Crystal  Space group  Case  Method  Remark  Result  experiment
Ir2Ni4Sn2C  P4/mmm  -  MACE-MPA-0 (machine-learned potential)  -  atomic volume 13.1 Å^3/atom  -
monoclinic Cs4CdZnSi2  C2/m  -  GGA-PBEsol  -  atomic volume 37.5 Å^3/atom  -
MnGeO2  Cmc21  +2% biaxial strain in the (010) plane, other dimensions held  r²SCAN+rVV10  -  calculated minimum direct band gap 1.579 eV  -
rhombohedral SrBiFeSnO6  R3  -  HSE  not the ground state  D_calc 7.312 g/cm3; mean distance to the closest neighbouring atom 2.099 angstrom; cell parameter a 5.650 angstrom; unit-cell parameter c 13.98 angstrom; average nearest-neighbor distance at the 6-coordinate Sn site 2.064 angstrom  -
cubic Li3Mg  Fm-3m  on the lattice of Li3Tl  WC  -  elastic stiffness constant C44 19.43 GPa; Hill-averaged Poisson ratio 0.370  -
fcc Xe  Fm-3m  -  sX-LDA  -  calculated minimum direct band gap 6.758 eV; harmonic average of the effective mass of holes over crystal directions 1.552 m_e  band gap 9.28 eV (solid, exciton absorption spectrum)
orthorhombic MgCdHg2S4  Pmm2  -  PET-OMAD-S (machine-learned potential)  without LO-TO splitting  ω_max(Γ) 342 cm^-1  -
monoclinic Cd6SSe2Te3  C2/m  -  PET-MAD-S 1.6 (machine-learned potential)  -  heat of formation -0.52 eV per atom  -
tetragonal HfFe2Al  P4/mmm  P4/mmm order with 33% unlike pairs  r²SCAN  -  net magnetization 0.54 μB/atom  -
rorisite (CaFCl)  -  +1.2% biaxial strain in the (001) plane  evGW@r²SCAN  -  calculated band gap 10.17 eV  -
Zr2CoNi3Ge3  Amm2  +2% biaxial strain in the (001) plane  PET-OMat-S (machine-learned potential)  -  atomic volume 14.8 Å^3/atom  -
Sr2CPNIBr  Pm  on the lattice of Ba2CPNIBr  HLE17  doubtful  harmonic average of the effective mass of holes over crystal directions 3.058 m_e  -